Computed values

Calculations on rhombohedral Al3As3In2P2 (R3m, #160) (-0.5% biaxial strain in the (0001) plane) with SevenNet-l3i5 (machine-learned potential) yield a volume of 25 Å³ per atom.
With SG4, we obtain for rhombohedral AlInPSb (R3m, #160) a formation energy of -0.1 eV per atom.